DFT results

| Compound | Case | Theory | Remark | net Ir GPC at 100 °C [atoms/nm²] | net Ir GPC at 200 °C [atoms/nm²] | net Ir GPC at 300 °C [atoms/nm²] | net Ir GPC at 400 °C [atoms/nm²] |
|---|---|---|---|---|---|---|---|
| Ir(MeCp)(COD)/O$_2$ process for thermal ALD of Ir on Ir(111) | doses: 10 Pa for 2 s then 100 Pa for 10 s, with 5 s purges, cod: 1,5-cyclooctadiene | a mean-field microkinetic model on RPBE//rev-vdW-DF2 (worse than guessing on published processes) | this model missed its lab check; the model has no sink for the precursor's carbon, so any that stays limits growth; etching; that may be false, as this functional puts deposition too far uphill; etching may be this functional's error | -40 | -1300 | -12000 | -49000 |